With r²SCAN, we obtain for Ge at the In position (Ge(In)) in LaInAl in P31m, no. 157 (1 in 9) a ΔE_sub of 0.22 eV.
With r²SCAN, we obtain for a neutral La vacancy in LaPtInGa2 in P4/nmm (30-atom cell) a mean outward relaxation of the nearest neighbours around the defect of -0.024 angstrom and a maximum atomic displacement in the host lattice of 0.113 angstrom.
Calculations on the (11-20) surface of HfPt2O6 in P-31m (10.4 Å film) with r²SCAN yield an E_vac − E_VBM of 6.49 eV.
With HSE, we obtain for a neutral Fr vacancy in Fr2RuF6 in P-3m1 (27-atom cell) a mean density of states in a window of roughly ±0.4 eV centred on E_F of 0.160 states/eV per atom, a spin polarization ratio near the Fermi energy of -100 %, a net spin magnetic moment per cell of 7 μB and a largest atomic spin magnetic moment of 1.551 μB.
Calculations on Cu substituting for Ti in geikielite (MgTiO3) in R-3 (7.14% Cu) with GGA-PBEsol yield a calculated largest eigenvalue gap in the neighborhood of the Fermi level of 2.378 eV and a calculated occupied-unoccupied gap of 0.000 eV. In the lab, undoped MgTiO3 (R-3) shows a band gap of 3.7 eV (298 K).
With r2SCAN+D3(BJ), we obtain for the (1 0 0) surface of In3P2As in C2, no. 5 (18.9 Å film) an electron affinity of 4.12 eV.
With HSE, we obtain for a neutral vacant Ge site (Va(Ge)) (next to 3 Ge, 3 Mo, 2 Si and 2 W) in WMoSiGe3 in Cm, no. 8 (36-atom cell, from the pure elements) (remark: doubtful: it includes the strain energy of another functional's geometry) an energy of formation of 2.26 eV.
Calculations on a neutral vacant Cd site (Va(Cd)) (site 4 of 5) in Pb3Cd5S6Te2 in Cm, no. 8 (32-atom cell) with HSE yield a mean outward relaxation of the nearest neighbours around the defect of 0.300 angstrom and a maximum atomic displacement in the host lattice of 1.541 angstrom.
With GGA-PBEsol, we obtain for the (1 1 0) surface of LiTiFePt in F-43m, no. 216 (6.2 Å film) a mean density of states in a window of roughly ±0.2 eV centred on E_F of 0.974 states/eV per atom, a spin polarization ratio near the Fermi energy of -53.18 % and a largest atomic spin magnetic moment of 2.321 μB.
Calculations on a neutral Pt vacancy in Zr2PtNiGe4 in Pm (32-atom cell, from the pure elements) with GGA-PBEsol (remark: doubtful: the cell, or its vacuum, may be too small for this result) yield an energy of formation of 1.64 eV.
With GGA-PBEsol, we obtain for Bi at the Se position (Bi(Se)) in Be3ZnSe4 in P-43m, no. 215 (1 in 32) a ΔE_sub of 3.63 eV.
With r2SCAN+SOC, we obtain for La2Rh4AlGe3 in P-4m2, no. 115 a mean density of states in a window of roughly ±0.4 eV centred on E_F of 0.603 states/eV per atom.
With HSE, we obtain for InGaAl2P4 in Pmm2, no. 25 a calculated largest eigenvalue gap in the neighborhood of the Fermi level of 2.215 eV and a calculated occupied-unoccupied gap of 2.215 eV.
With MACE-MPA-0 (machine-learned potential), we obtain for Mg3NiIn3Ge2 in P-62m, no. 189 an elastic constant C44 of 19.21 GPa, a Voigt-Reuss-Hill Poisson ratio ν_VRH of 0.388, a polycrystalline longitudinal sound velocity of 3.576 km s⁻¹, a S-wave velocity of the polycrystalline material of 1.532 km s⁻¹ and a Θ_D (elastic) of 189.0 K.
With r2SCAN+SOC, we obtain for vanadium at the Ta position in TaNi3 in P63/mmc, no. 194 (1 in 6) a ΔE_sub of 0.59 eV.
With PET-OMat-S (machine-learned potential), we obtain for Ta4CrRh in P2/m, no. 10 an average volume per atom of 16.5 Å³/atom.